Simulation summary

* initially bare Si(100), with buckled dimers (p(2×2)), then modified (added HCl: 5.1 per nm²), recoil ejection of H from the surface, kick along the outward normal to the H atom, which has 1 H-Si bond to the surface and lies 0.81 Å below the highest atom, 1.18 nm² cell at 0 K, one trajectory after a recoil of 3.906 eV: r²SCAN molecular dynamics rise of the H (at 2.05 fs) 0.53 Å, rise of the H (at 4.59 fs) 1.05 Å, rise of the H (at 8.18 fs) 1.52 Å, rise of the H (at 14.9 fs) 2.01 Å, rise of the H (at 49.8 fs) 2.51 Å, rise of the H (at 73.58 fs) 3.06 Å